Computed values

r2SCAN+rVV10+SOC run on Rb₂CaBr₄ (rubidium calcium bromide) (C2/m), (110) face, film thickness 8.2 Å finished: electron affinity χ = 1.96 eV
GGA-PBEsol run on V₃PO₇ (R3m) finished: arithmetic mean of the Voigt and Reuss shear moduli = 41.86 GPa, Hill-averaged Young's modulus = 115.5 GPa, elastic constant C11 = 187.4 GPa, elastic constant C12 = 135.3 GPa, elastic constant C13 = 143.8 GPa, elastic constant C33 = 245.1 GPa
LDA run on OsTlCl₆ (osmium thallium chloride) (R3̄m) finished: largest local magnetic moment (spin contribution) = 1.645 μB
GGA-PBEsol run on CuFe2Ge2 (Pmma), neutral Fe-on-Ge antisite (6-fold site), 30-atom cell (remark: doubtful) finished: mean outward relaxation of the nearest neighbours around the defect = 0.021 Å, maximum host-atom displacement = 0.124 Å
HSE06 run on intermetallic Cu₄Zn₃ (R3̄), Al-for-Zn substitution (Al_Zn), x_Al = 8.33% finished: density of states within about 0.4 eV of the Fermi energy = 0.219 states/eV per atom
r²SCAN run on In₃AlN₃P (P3m1), Ga-for-In substitution (Ga_In) (next to 4 N), on 1 of 12 sublattice sites finished: substitution energy = -0.66 eV
MACE-MPA-0 (machine-learned potential) run on Ta₅WC₆ (tantalum tungsten carbide) (C2/m) finished: formation energy from the elements = -0.51 eV/atom
HSE12 run on intermetallic RuIr₄ (I4/m) finished: density of states within about 0.2 eV of the Fermi energy = 0.642 states/eV per atom
LDA run on intermetallic Ti₁₇Sn (Pmmm), middle impurity pair finished: density of states within about 0.4 eV of the Fermi energy = 1.193 states/eV per atom
r²SCAN run on Ni₂SeTe₂ (010) surface (P1̄), film thickness 10.6 Å finished: mean NN distance = 2.366 Å, geometric slab thickness excluding atomic radii = 9.402 Å, shortest interatomic distance = 2.261 Å
HSE12s+SOC run on CaHgBr2 (R-3m) finished: calculated minimum vertical band gap = 3.748 eV, direction-averaged hole mass m_h (harmonic mean) = 1.379 m0
GGA-PBEsol run on AuBi, (10-10) film, about 12 Å thick, with Pb for the outermost Bi finished: density of states within about 0.2 eV of the Fermi energy = 0.374 states/eV per atom
HSE03 run on K₂Sn₂S₅ (potassium tin sulfide) (C2/c) finished: calculated largest E_g near the Fermi energy = 2.198 eV, calculated HOMO-LUMO energy gap ΔE_HL = 2.198 eV; vs experiment: band gap = 2.36 eV (monoclinic)
GGA-PBEsol run on ordered Mg₀.₅Cd₀.₅Se (010) surface (Cm), film thickness 6.4 Å finished: electron affinity χ = 3.82 eV
HSE06 run on intermetallic MgYScAl (110) surface (F4̄3m), film thickness 7.5 Å finished: calculated bandgap energy = 0.00 eV
PET-MAD-S 1.6 (machine-learned potential) run on SrCaTi2F12 (R-3m) finished: formation energy from the elements = -3.91 eV/atom